DFT results

- Al5Pd4La2 (space group Fmmm): r2SCAN meta-GGA D(EF) 0.37 per eV per atom
- Zr2HfY3N6 (space group C2/m): r2SCAN meta-GGA modulus of the zirconium nuclear quadrupole coupling e²Qq/h 5.22 MHz, maximum zirconium nuclear quadrupole resonance (NQR) frequency 1.56 MHz
- BiSn3As4 (space group Cmmm): r2SCAN+rVV10 calculated band gap 0.0 eV
- Np2SrRb2O7 (space group I4/mmm): r2SCAN meta-GGA energy separation to the next valence band of the same spin 0.82 eV
- UMn2Li3Se6 (space group C2/m): r2SCAN meta-GGA E_hull 0.0 meV/atom, E_coh 3.94 eV atom⁻¹, calculated density 5.57 g/cm³, ΔEf with SOC -1.291 eV atom⁻¹
- TlNaP2O7 (space group P-1): r2SCAN meta-GGA mean atoms-in-molecules (AIM) charge on Na 0.91 e, mean atoms-in-molecules (AIM) charge on Tl 1.82 e, mean atoms-in-molecules (AIM) charge on P 3.87 e, mean atoms-in-molecules (AIM) charge on O -1.50 e
- VHfCl6 (space group P-31c): r2SCAN+U+rVV10 shifted to the HSE06 gap direct optical absorption onset E_onset at 1 μm⁻¹ 3.33 eV, calculated absorption onset energy minus bandgap 0.05 eV, direct optical absorption onset E_onset at 10 μm⁻¹ 3.45 eV, α at 589 nm (direct transitions only) 0.00 per μm, photovoltaic efficiency limit of a 0.5 μm film from direct optical transitions 1.8 %
- Pu3ThCs2O12 (space group C2/m): r2SCAN meta-GGA net magnetization 0.21 T
- TiZr3 (space group P63/mmc): r2SCAN meta-GGA mean atomic volume 22 Å3/atom
- Rh2NiMgC (space group P4/mmm): r2SCAN meta-GGA Ni–C nearest-neighbor distance 1.88 Å, Rh–C nearest-neighbor distance 2.02 Å, Mg–Rh nearest-neighbor distance 2.76 Å
- La2Rh4GaSn3 (space group P-4m2): r2SCAN meta-GGA principal EFG component Vzz at the La site 3.31 ×10²¹ V/m², lanthanum electric field gradient (EFG) asymmetry parameter 0.31, modulus of the lanthanum nuclear quadrupole coupling e²Qq/h 16.5 MHz, maximum lanthanum nuclear quadrupole resonance (NQR) frequency 3.50 MHz, principal EFG component Vzz at the Ga site -1.35 ×10²¹ V/m², gallium electric field gradient (EFG) asymmetry parameter 0.00
- BiHo6O12 (space group R-3): HSE06 hybrid DFT (remark: 4f levels left out) calculated band gap 0.0 eV
- Rh4Sr3Ge4 (space group Immm): r2SCAN meta-GGA imaginary part of the dielectric constant due to interband transitions at 0.5 eV 60, imaginary part of the dielectric constant due to interband transitions at 0.75 eV 42, imaginary part of the dielectric constant due to interband transitions at 1 eV 30, imaginary part of the dielectric constant due to interband transitions at 1.25 eV 22, imaginary part of the dielectric constant due to interband transitions at 1.5 eV 21, imaginary part of the dielectric constant due to interband transitions at 2 eV 15
- C8H11CdN9O10 (space group P-1): r2SCAN+rVV10 E_hull 397 meV/atom, E_coh 4.49 eV atom⁻¹, calculated density 2.39 g/cm³
- C5H5NICl (space group P-1): r2SCAN+rVV10 electron effective mass at 5° from the a axis 1.4 m₀, electron effective mass along a direction 18° from the reciprocal axis c* 3.0 m₀, me* at 18° from b 12 m₀
- β-Ta2H (space group C222): r2SCAN meta-GGA Ta 5d PDOS at EF (states/eV/Ta atom) 0.65, H 1s PDOS at EF (states/eV/H atom) 0.007
- BaCaPdSi3 (space group Fmmm): r2SCAN meta-GGA imaginary part of the dielectric constant due to interband transitions at 3 eV 13, imaginary part of the dielectric constant due to interband transitions at 5 eV 5.6
- RhNiFeMo (space group I-4m2): r2SCAN meta-GGA Mo 4d PDOS per atom integrated over occupied states 5.3, band center ε_4d − EF of occupied Mo states -3.17 eV, Fe 3d PDOS per atom integrated over occupied states 6.6, band center ε_3d − EF of occupied Fe states -3.11 eV, Ni 3d PDOS per atom integrated over occupied states 8.8, band center ε_3d − EF of occupied Ni states -2.26 eV
- Y3AgSiS7 (space group P63): r2SCAN meta-GGA m* of holes parallel to the (001) plane 0.89 m₀, mh* along c 3.3 m₀
- CaMg2Au2Al2 (space group R-3m): r2SCAN meta-GGA mean Ca Bader volume 14.6 Å^3, mean Mg Bader volume 6.7 Å^3, mean Au Bader volume 43.6 Å^3, mean Al Bader volume 14.7 Å^3
- C2H2K2N8O5 (space group Pnna): r2SCAN+rVV10 electron DOS effective mass 7.2 m₀, effective density of states at the conduction band edge at 300 K 4.8e+20 cm⁻³, energy separation between the two lowest conduction bands 0.00 eV, hole eff. mass 26 m₀, density of states effective mass of holes 9.7 m₀, effective density of states at the valence band edge at 300 K 7.6e+20 cm⁻³
- SrCuZnSi2 (space group I-4m2): r2SCAN meta-GGA mean atoms-in-molecules (AIM) charge on Sr 1.35 e, mean atoms-in-molecules (AIM) charge on Cu -0.21 e, mean atoms-in-molecules (AIM) charge on Zn 0.08 e, mean atoms-in-molecules (AIM) charge on Si -0.61 e
- Sc5CAs2 (space group Pbam): r2SCAN meta-GGA heat of formation -1.0 eV atom⁻¹
- AgCuZr2 (space group Pmma): r2SCAN meta-GGA closest Ag–Ag contact distance 2.76 Å, Cu–Ag nearest-neighbor distance 2.77 Å, Zr–Cu nearest-neighbor distance 2.86 Å
- CsRb2CaBr5 (space group Immm): r2SCAN+rVV10 E_hull 27 meV/atom, E_coh 3.45 eV atom⁻¹, calculated density 3.47 g/cm³
- PuZn2CsBr8 (space group R-3): r2SCAN+rVV10 heat of formation -1.5 eV atom⁻¹
- KAl3Si3O10(OH)2 (space group Cc): r2SCAN meta-GGA mean atomic volume 11 Å3/atom
- Ga2PtRh3 (space group Pmc21): r2SCAN meta-GGA imaginary part of the dielectric constant due to interband transitions at 0.5 eV 87, imaginary part of the dielectric constant due to interband transitions at 0.75 eV 63, imaginary part of the dielectric constant due to interband transitions at 1 eV 55, imaginary part of the dielectric constant due to interband transitions at 1.25 eV 44, imaginary part of the dielectric constant due to interband transitions at 1.5 eV 38, imaginary part of the dielectric constant due to interband transitions at 2 eV 27
- In3Ti4Hf2N3 (space group C2/c): r2SCAN meta-GGA Hf 5d PDOS per atom integrated over occupied states 2.8, band center ε_5d − EF of occupied Hf states -3.18 eV, Ti 3d PDOS per atom integrated over occupied states 2.7, band center ε_3d − EF of occupied Ti states -2.42 eV, In 5s PDOS per atom integrated over occupied states 1.1, band center ε_5s − EF of occupied In states -6.05 eV
- Hf2CrAl3 (space group P63/mmc): r2SCAN meta-GGA imaginary part of the dielectric constant due to interband transitions at 3 eV 17, imaginary part of the dielectric constant due to interband transitions at 5 eV 7.7
- FeSmSb3 (space group Pbcm): r2SCAN meta-GGA closest Fe–Fe contact distance 2.54 Å, Fe–Sb nearest-neighbor distance 2.61 Å, closest Sb–Sb contact distance 3.00 Å, Sm–Sb nearest-neighbor distance 3.20 Å
- Ti4Cr3LaO12 (space group Im-3): r2SCAN+U net spin moment 0.7 Bohr magnetons per atom